Sr2TbRuO6 (space group P21/c) / r2SCAN meta-GGA / field gradient Vzz (Sr) -4.40 ×10²¹ V/m² / field gradient's asymmetry (Sr) 0.41 / quadrupole coupling size (Sr) 32.4 MHz / highest NQR line (Sr) 5.33 MHz / field gradient Vzz (Ru) 0.56 ×10²¹ V/m² / field gradient's asymmetry (Ru) 0.84